Computed values

one Cl atom on free-standing monolayer 1H-MoS2 with one S vacancy in the upper face, at the transition state for passing through by r2SCAN+rVV10 (remark: bonds of the sheet break open; new bonds form within the sheet; the guest pulls one of the sheet's atoms from its place) -> height above the sheet's mid-plane 0.26 angstrom, AIM atomic charge q(Cl) -0.62 e, magnetic moment of Cl inside the projector-augmented-wave sphere 0.02 μ_B, minimum Cl(guest)–Mo(sheet) distance 2.29 angstrom, maximum atomic displacement in the sheet 2.24 angstrom, distortion energy of the sheet 8.08 eV
ferroelectric LiTaO3, Fe substitutional on Li (FeLi) by r2SCAN -> dNN(Fe–O) at q = +4 1.83 angstrom, Δr(Fe) from the lattice site, q = +4 0.27 angstrom, dNN(Fe–O) at q = +2 1.95 angstrom, Δr(Fe) from the lattice site, q = +2 0.08 angstrom, dNN(Fe–O) at q = +1 2.06 angstrom, Δr(Fe) from the lattice site, q = +1 0.17 angstrom
polar orthorhombic (Pca21) ZrO2 with Sr on 6.25% of the cation sites and compensating vacancies on 3.12% of the O sites, clamped to the polar phase's (111) plane at -2% biaxial strain, in its own lowest orientation, one quasi-random Zr30Sr2O62 cell by PBEsol (remark: not checked against measurements) -> film energy relative to the polar orthorhombic phase (Pca2_1) film 0.0 meV per formula unit
surface reaction Ir(CH2CHCH2)(CO)3_ads → Ir(CH2CHCH)(CO)3_ads + H_ads on Ir(111) with 5.6 × 10¹⁴ cm⁻² of preadsorbed NH, 1.61 nm² of surface per periodic cell by harmonic transition-state theory on r2SCAN+rVV10//rev-vdW-DF2 (remark: the same calculation in rev-vdW-DF2 missed its lab check on clean surfaces' barriers; the layer has a lower arrangement that the search missed; the barrier may be far too high, as the path may not begin at the reactant's lowest pose; the layer rearranges into a higher form than its reference, and a lower one may exist; the search may have missed a lower arrangement of the layer; may be too fast, as any rise to the separated fragments isn't counted) -> log10(reaction probability per collision from the gas) at 300 °C, site blocking by the layer ignored 0.0
monoclinic HfO2 (P21/c), C substitutional on O next to a Sr substitutional on Hf (CO–SrHf), charge -1, spin 1/2, on the O site with 3 Hf at a mean 2.08 Å, about C1 symmetry, nucleus: O with 3 Hf at 2.06 to 2.09 Å, 2.75 Å from the atom with the most spin by DD-PBE0 on HSE06 geometries -> Fermi contact hyperfine coupling a_iso of ¹⁷O -14.0 MHz, anisotropic part b of the ¹⁷O hyperfine interaction (A∥ = a_iso + 2b) -4.81 MHz, ¹⁷O quadrupolar coupling constant CQ 1.00 MHz, site spin magnetisation (Voronoi-cell integration) 0.031 electrons
Sb in place of one Ti atom 4.5 Å below the Si-terminated C49-TiSi2(021) surface, axes a < c < b by RPBE on rescaled rev-vdW-DF2 geometries (remark: the same calculation in rev-vdW-DF2 missed its lab check on pure metals; the real surface would probably be partly covered by its own adatoms; metastable, as a structure with a displaced host atom lies over 1 eV lower) -> reaction energy of Sb-for-Ti substitution by SbH3 gas, with 3/2 H2(g) and solid Ti as by-products 4.43 eV
CdTe (F-43m), interstitial H at the Cd core of the 30° Shockley partial, Burgers vector 1/6⟨112⟩, line along ⟨110⟩, glide plane (111), core structure: glide set, unreconstructed, one defect per 18.5 Å of line by HSE06 on r2SCAN geometries (remark: the same calculation in r2SCAN missed its lab check in Si; includes the potential of a charged line, which depends on the cell) -> dislocation binding energy for a Fermi level 0.38 eV above the valence band maximum, positive if attractive -0.06 eV, dislocation binding energy for a Fermi level 1.46 eV above the valence band maximum, positive if attractive 1.72 eV
bixbyite In2O3 (Ia-3), P on O's site, charge +2, spin 1/2, about C1 symmetry, nucleus: In with 5 O at 2.11 to 2.23 Å and 1 P at 2.74 Å, 2.74 Å from the atom with the most spin by DD-PBE0 on HSE06 geometries (remark: this charge is never the stable one) -> NQCC of ¹¹⁵In 218 MHz, site spin magnetisation (Voronoi-cell integration) 0.045 electrons
hexagonal AlN (P63mc), cleavage through a sheet of Te on N sites in the (10-10) plane, WZ phase, Te coverage of the plane 1.62 nm⁻² = 1 per 4 primitive surface cells, cell charge q = 0, interlayer distance at the cut 1.79 Å, both surfaces Al–N terminated by HSE06 on r2SCAN geometries (remark: not checked against measurements; may depend on the slab's thickness) -> change in relaxed cleavage energy per tellurium atom (energy of segregation from the crystal to the cleaved surface, negative means embrittlement) -7.79 eV, relative change in relaxed W_sep vs. the pure crystal -43.2 %, relaxed work of separation W_sep (both surfaces combined) 2.65 J m-2
second transition state in the aqueous cleavage of the In-O bond of In(OH)2(H2O)-OZn(OH)(H2O)2 (a cluster model of an oxide of In, Ga, Zn or Sn, such as IGZO or ITO) by H2O2 (keeping its O-O bond), 3 further explicit waters, etchant at 1 mol/L, a path on which the metal first binds the new group; at this point: H transfer by B3LYP-D4/C-PCM -> modulus of the imaginary frequency ωi 246 1/cm
gaseous SeOCl, name: chlorooxoselenium by binary-encounter-Bethe (BEB) theory on G0W0 levels//ωB97X-D3(BJ) (remark: not checked against measurements) -> total ionization cross section at an incident electron energy of 70 eV 8.58 Å², total ionization cross section at an incident electron energy of 100 eV 8.35 Å², total ionization cross section at an incident electron energy of 200 eV 6.62 Å², total ionization cross section at an incident electron energy of 500 eV 3.87 Å², total ionization cross section at an incident electron energy of 1000 eV 2.34 Å²
substrate-free Hf0.5Zr0.5O2 film 6 cation layers thick, cut parallel to the (001) plane of the antipolar Pbca crystal, indices based on a 10.0 × 5.2 × 5.1 Å unit cell, alternating Hf/Zr layers, 2 NH substituted for O per 53 Å² on each side by r2SCAN+rVV10 (remark: the same calculation in HSE06 missed its lab check; sensitive to the arrangement of H; the k-mesh can miss a band edge) -> IP (bulk VBM, average of both sides) 7.14 eV